Computed values

With r²SCAN molecular dynamics, we obtain for the recoil ejection of MoF from the surface of MoS2 monolayer with S partially exchanged for F (2.9 × 10¹⁴ cm⁻²) (outward-normal kick to the whole MoF group incl. shared ligands, 3 Mo-S, 2 Mo-F and 1 F-Mo bonds to the surface, Mo 1.51 Å below the highest atom, 1.40 nm² cell, 0 K) (remark: not checked against measurements) an estimated outward kinetic energy of the ejected MoF2 after a recoil of 11.29 eV of 1.08 eV and an estimated outward kinetic energy of the ejected MoF2 after a recoil of 11.88 eV of 2.82 eV.